Computed values

r²SCAN+rVV10 predicts that In_3/Ge(100)-p(2×2), clean, asymmetric dimers (without surface reaction) (remark: this method missed its lab check; may include a change of the surface itself) has a heaped or upright minus flat-lying energy difference of 1.44 eV.

PBEsol gives Au_3 cluster supported on a MoTe₂ monolayer (without surface reaction) (remark: the same calculation in r2SCAN+rVV10 missed its lab check; the flat form may be barely stable, or a saddle) a heaped or upright minus flat-lying energy difference of -0.69 eV.